Simulation summary

DD-r2SCANH run on Mg2SnSe4 (I-42m), keeping the Mg2GeSe4 lattice finished: computed bandgap energy = 3.26 eV
DFT-PBEsol run on FrGaO2 (I-42d), -1.2% (001) biaxial strain finished: computed bandgap energy = 2.84 eV